Simulation summary

| Compound | Space group | System | Functional | Remark | Result |
|---|---|---|---|---|---|
| ZrO2 | Pca2_1 | chlorine interstitial (Cl_i) | HSE06 | a lower state may be missing; a charge may not be stable; a further charge may be stable; the carriers may be the host's own; this method missed its lab check | lowest stable charge -4 e |
| clean (001)-oriented C54 TiSi2 surface | - | surface Ti atom (bonded to 8 Si, and to O of the adsorbate; 0.1 Å above the adsorbate-free surface's top heavy atom) beside reacted SiMe3(OMe) (split into C3H9Si (on Si and Ti) and CH3O (on Ti)), adsorbed at a surface density of 0.64 × 10¹⁴ per cm² | RPBE ΔSCF on r2SCAN+rVV10 geometries | its lab check passed, but had no case like this; the thin slab distorts; the surface is metastable, as it has a lower form; its calibration, in a metal, may not carry over; other products may be lower | core-level Ti 2p3/2 binding energy (from the Fermi level, calibrated to one measured line) 454.36 eV |
| alpha-Al2O3 | - | calcium–copper defect pair (Ca_Al–Cu_i), ground-state structure at each charge state q | DD-r2SCAN | the supercell may bias an open shell's anisotropy; not checked against measurements | lowest principal value of the elastic dipole (positive if it expands the crystal) (charge +2, Fermi level at the valence band top) 31.7 eV; middle principal value of the elastic dipole (positive if it expands the crystal) (charge +2, Fermi level at the valence band top) 33.7 eV; highest principal value of the elastic dipole (positive if it expands the crystal) (charge +2, Fermi level at the valence band top) 59.3 eV |
| a-GaZnO (Ga:Zn = 1:1) | - | O atom (bonded to 2 Ga and 1 Zn; 3.98 Å from the defect) at an O vacancy holding one H (charge +1; as H on metal; the missing O was bonded to 2 Ga and 1 Zn; nearest metals Ga at 1.8 Å, Zn at 2.0 Å, Ga at 3.1 Å, Ga at 3.5 Å and Zn at 3.6 Å) | r2SCAN | not checked against measurements; a learned potential made the glass; without the cell's charged background, about 0.2 eV higher per unit of positive charge; with the core hole its sign may differ | initial-state O 1s binding-energy shift (relative to its element's mean in the defect-free film) 0.01 eV; initial-state O 1s binding-energy shift (relative to the same atom without the defect) 0.02 eV |
| amorphous In-Ga-Zn oxide (In:Ga:Zn = 3:1:1) | - | O atom (bonded to 2 In and 1 Zn; to 2 In and 2 Zn without the defect; 3.23 Å from the defect) at an O vacancy holding one H (charge +1; as H on metal; the missing O was bonded to 2 In and 2 Zn; nearest metals Zn at 1.5 Å, In at 2.2 Å, In at 2.3 Å, Zn at 2.3 Å and Zn at 3.4 Å) | r2SCAN | such values missed their lab check; a learned potential made the glass; the sign means little, as η is near 1 | quadrupole coupling C_Q of ¹⁷O -3.96 MHz; field-gradient asymmetry η 0.96 |
| β-Si3N4 | P6_3/m | carbon–hafnium defect pair (C_Si–Hf_Si), total spin moment of 1 μB in the +1 charge state and 0 μB in the 0 charge state, with a metastable structure in the 0 charge state | DD-r2SCAN | - | mass-weighted displacement ΔQ between the charge states (+1/0) 2.02 amu^½ Å; largest displacement of an atom between the charge states (+1/0) 0.21 Å |
| cubic Y2O3 | Ia-3 | nitrogen–vacancy defect pair (N_O–V_Y), charge -1, spin 1/2, on the Y site with 6 O at a mean 2.28 Å, about C1 symmetry, nucleus: O with 1 N at 1.38 Å and 2 Y at 2.37 to 2.44 Å, 1.38 Å from the atom with the most spin | PBEsol on HSE06 geometries | this charge is never the stable one | isotropic ¹⁷O hyperfine coupling a -10.9 MHz; axial ¹⁷O hyperfine coupling b (A∥ = a + 2b) -38.5 MHz; quadrupole coupling eQVzz/h of ¹⁷O -10.6 MHz; net spin on the atom (in its Voronoi cell) 0.231 electrons |
| am-InGaZnO4 | - | Zn atom (bonded to 4 O; 3.78 Å from the defect) at interstitial H (charge +1; as a hydroxyl; nearest metals Zn at 2.6 Å, In at 2.6 Å, Ga at 2.6 Å, In at 2.7 Å and Zn at 2.8 Å) | r2SCAN | not checked against measurements; a learned potential made the glass; includes a lasting rearrangement of the glass; without the cell's charged background, about 0.2 eV higher per unit of positive charge; with the core hole its sign may differ | initial-state Zn 1s binding-energy shift (relative to its element's mean in the defect-free film) -0.41 eV; initial-state Zn 1s binding-energy shift (relative to the same atom without the defect) -0.35 eV |
| uncovered (110) face of molybdenum | - | band of the symmetric N-C stretch of CH3 bonded to N (one mode per cell) at the reacting site before the step NMe2* → MeN=CH2* + H* (earlier: NMe2 is adsorbed alone), 1.1 nm² supercell | rev-vdW-DF2 | not checked against measurements | infrared intensity (per cell, field normal to the surface) 7.8 km/mol |
| the aqueous oxidation of the Ge-Si bond of Ge(OH)2F-SiH3 (a cluster model of SiGe) by HO2⁻ | - | 3 further explicit waters, etchant at 1 mol/L, multistep oxidation | ωB97M-V/C-PCM//B3LYP-D4 | this method missed its lab check; no saddle was found, so a constrained structure stands in for it | Gibbs energy of the first transition state relative to the separated reactants (Ge-O forms, 25 °C) 6.4 kJ/mol |
| wurtzite AlN with Zn on 8.33% of the cation sites and Hf on 8.33% of the cation sites | - | (0001) film at -2% biaxial strain, one quasi-random Al40Zn4Hf4N48 cell, uniform polarization reversal through the layered hexagonal structure | PBEsol | the same calculation in r2SCAN+rVV10 missed its lab check; real films switch at far lower fields | intrinsic coercive field from the path's steepest slope (forward) 38.0 MV/cm; intrinsic coercive field from the path's steepest slope (backward) 37.7 MV/cm |
| anatase TiO2:Zn,Sb (4 Zn and 8 Sb at Ti sites, 12-formula-unit cell) | - | lowest-energy configuration found, zero stress, space group Cm, ideal anatase axes with a ≤ b | LDA | the same calculation in r2SCAN+rVV10 missed its lab check; the gap is narrow, which makes responses unsure | soft-mode share of the ionic permittivity along a 0.29; soft-mode share of the ionic permittivity along b 0.21; soft-mode share of the ionic permittivity along c 0.19 |
| CuAu-ordered Ga0.5Al0.5As | - | strontium substituting for aluminum (Sr_Al), ordered alloy | HSE06 | a further charge may be stable; not checked against measurements | highest stable charge 0.00 e; lowest stable charge -1 e |
| Ga3AlP4 | P-43m | interstitial N, an ordered alloy | DD-RSH-CAM | a lower state may be missing; a charge may not be stable; this method missed its lab check | highest stable charge 2 e |
| hexagonal GaN | - | tantalum interstitial (Ta_i), total spin moment of 1 μB in the +2 charge state and 0 μB in the +1 charge state, with a metastable structure in the +2 charge state | r2SCAN + one-dimensional multiphonon theory with HSE06 coupling | the same atoms are lower as another defect; the carrier changes its orbital on the way; such values missed their lab check badly, and real capture can be far faster | direct multiphonon capture cross-section at 300 K (electron capture at charge +2) 1.4e-13 cm² |
| bare monoclinic HfO2(-111) | - | reaction Hf(dmae)2* + Hdmae(g) → Hf(dmae)3* + H* (on O) (dmae = 2-dimethylaminoethoxide) at a top Hf atom (originally bonded to 6 O), 1.31 nm² cell | ωB97M-V//r2SCAN+rVV10 | not checked against measurements; a state may be metastable; crowded by its periodic images | reaction energy of the ligand's uptake -1.39 eV |